Calculated properties

[HLE16] Al3 Ga1 P1 Sb3 (Pm): theoretical widest gap near the Fermi level = 0.874 eV, theoretical gap between filled and empty levels = 0.874 eV
[HSE06 hybrid DFT] Cu3 Pt1 (Pm3̄m), Li(Pt) defect, on 1 of 8 sublattice sites: substitution energy = 0.33 eV
[r2SCAN+D3(BJ)-ATM] Cd5 Hg1 Sb1 Se5 (R3), intermediate pair: theoretical widest gap near the Fermi level = 0.524 eV, theoretical gap between filled and empty levels = 0.000 eV
[PBEsol+DMFT] Al1 Cr1 Fe1 Hf1 (F4̄3m), Al(Hf)⁰ defect, supercell of 32 atoms: largest lasting moment of a d shell in the paramagnet = 2.872 μB, largest instantaneous moment of a d shell = 3.229 μB
[HSE06 hybrid DFT] Zr2TaFe, (110) film, about 9 Å thick, with Ru for the outermost Fe: work function = 4.17 eV
[DFT (PBEsol)] wurtzite cadmium monoxide: elastic constant C44 = 17.93 GPa, Poisson's ratio (Hill average) = 0.425, longitudinal speed of sound in a polycrystal = 4.322 km/s, transverse speed of sound in a polycrystal = 1.559 km/s, elastic Debye temperature = 208.8 K [lab value: CdO (cubic, Fm-3m): Debye temperature 415 K]
[MGGAC] Co1 Ir1 (R3m) (remark: not the ground state): density of states within about 0.4 eV of the Fermi level = 0.950 states/eV per atom, spin polarisation near the Fermi level = -38.63 %, largest spin moment on one atom = 2.155 μB
[HSE06+D3] Bi1 Ga1 Sb2 Te6 (Cm), 2D sheet, thickness 1 layer: cleavage energy = 0.24 J/m2
[r2SCAN meta-GGA] Sb2 Sn1 Ti6 (P6̄2m), (101̄0) surface plane, d_slab = 6.2 Å: density of states within about 0.2 eV of the Fermi level = 1.613 states/eV per atom
[SevenNet-l3i5 (machine-learned potential)] Cd1 Ga1 N1 O1 (Pca2₁), (100) surface plane, d_slab = 11.6 Å: surface energy = 1.00 J/m2
[r2SCAN meta-GGA] Ba2 S4 V1 (I4/mmm): volume = 24.7 Å³/atom
[HSE06 hybrid DFT] TlPS3 (Immm), (110) surface, 10.2 Å film: theoretical band gap = 2.96 eV